Crystal; Space group; System; Functional; Calculated direct band gap [eV]
NbTaLi2O6; C2; +2% axial strain in the [010] direction; PBE0@PBE; 6.548
Ge3Si3N8; Imm2; (001) plane strained biaxially by +2%; LDA; 1.846